W2N (fcc metal with ordered N in half of its octahedral holes)(001) / fcc Ir(111) junction, bottom-to-top order, 5:15 surface-cell match, maximum strain 2.1%, 4° twist between close-packed rows of successive crystals by r²SCAN (remark: an idealized interface; a lower structure may exist) -> net Bader charge per unit area of the lower W2N 4.6 e/nm², Bader charge per area on the upper Ir (positive = electron loss) -4.6 e/nm²